First-principles data

r2SCAN shifted to the HSE06 gap predicts that Mg4 O9 Sb2 (P-3c1) has a n(0) of 1.81, an ε∞ of 3.27, a refractive index at 589 nm of 1.84, an optical birefringence (λ → ∞) of 0.026, an optical birefringence at 589 nm of 0.028 and an Abbe's number of 44.